- tetragonal Mn2NiZnC (space group #123): PET-OMat-S (machine-learned potential) formation energy -0.10 eV per atom
- rhombohedral ScZr2Rh4Zn (space group #166): GGA-PBEsol formation energy -0.81 eV per atom
- orthorhombic ZrPdSi (space group #62): WC (remark: doubtful: it includes the strain energy of another functional's geometry) formation energy -1.07 eV per atom
- tetragonal Rb2CaMgAs2 (space group #115): vdW-DF3-opt2 formation energy -0.80 eV per atom